Simulation summary

* orthorhombic NbO₅Ta (space group Pmc2₁, no. 26), +1.5% uniaxial strain along [010], other dimensions held: AM05 computed Eg 2.54 eV
* PdPtBr4 (space group Pc): GLLB-SC computed Eg 1.93 eV
* hexagonal C₂SiZr (space group P6₃mc, no. 186): rVV10 (remark: doubtful: it includes the strain energy of another functional's geometry) ΔHf -0.03 eV atom⁻¹
* trigonal MoSeTe (space group P3̄m1, no. 164): rev-vdW-DF2 computed Eg 0.43 eV
* trigonal Cd₅MgS₆ (space group P31m, no. 157), +2% uniaxial strain along [0001]: GGA-PBEsol hole effective mass (harmonic mean over directions) 0.398 m₀, strain energy Es 1.902 meV/atom, longitudinal stress in uniaxial tension (+) or compression (−) 1.363 GPa
* monoclinic Fe₂NiPdPt₂ (space group Cm, no. 8), +1.2% uniaxial strain along [100]: LDA d_max from Pt to its first coordination shell 2.657 Å, average transverse strain -0.385 %
* monoclinic ordered SnS₀.₅Te₀.₅ (space group Pm, no. 6), on the lattice of Ge2STe: GGA-PBEsol average nearest-neighbor distance 2.749 Å, mean first-shell distance at the Sn site 2.739 Å
* rhombohedral ordered Ge₀.₅Si₀.₅C (space group R3m, no. 160): PBE+D3(BJ) computed Eg 1.31 eV